- beta-silicon nitride [P63/m, No. 176], Au_Si center, charge -2, spin 1/2, about C1 symmetry, nucleus: N with 2 Si at 1.65 Å and 1 Au at 2.06 Å, 2.06 Å from the atom with the most spin: DFT-HSE06 principal ¹⁴N hyperfine value (smallest in size) 1.27 MHz, principal ¹⁴N hyperfine value (middle in size) 1.63 MHz, principal ¹⁴N hyperfine value (largest in size) 12.0 MHz, core-polarization part of the isotropic ¹⁴N hyperfine coupling -3.02 MHz
- wurtzite gallium(III) nitride, Ge_N center, charge +2, spin 3/2, about C3v symmetry, nucleus: N with 4 Ga at 1.90 to 1.96 Å, 3.32 Å from the atom with the most spin, mean of 3 alike: DFT-HSE06 principal ¹⁴N hyperfine value (smallest in size) 1.66 MHz, principal ¹⁴N hyperfine value (middle in size) 1.67 MHz, principal ¹⁴N hyperfine value (largest in size) 5.92 MHz, core-polarization part of the isotropic ¹⁴N hyperfine coupling -1.31 MHz
- wurtzite aluminum nitride [P63mc, No. 186], C_N-V_N associate, charge -1, spin 1/2, about Cs symmetry, nucleus: N with 4 Al at 1.87 to 1.90 Å, 1.9 Å from the atom with the most spin, mean of 2 alike: DFT-HSE06 principal ¹⁴N hyperfine value (smallest in size) 13.6 MHz, principal ¹⁴N hyperfine value (middle in size) 13.8 MHz, principal ¹⁴N hyperfine value (largest in size) 18.3 MHz, core-polarization part of the isotropic ¹⁴N hyperfine coupling -1.13 MHz
- disilicon dinitride oxide (Si2N2O) [Cmc21, No. 36], O_N-V_N associate, charge +1, spin 1/2, about C1 symmetry, nucleus: N with 3 Si at 1.71 to 1.74 Å, 4.7 Å from the atom with the most spin: DFT-HSE06 (remark: this charge is never the stable one) principal ¹⁴N hyperfine value (smallest in size) 10.4 MHz, principal ¹⁴N hyperfine value (middle in size) 10.6 MHz, principal ¹⁴N hyperfine value (largest in size) 19.9 MHz, core-polarization part of the isotropic ¹⁴N hyperfine coupling -2.82 MHz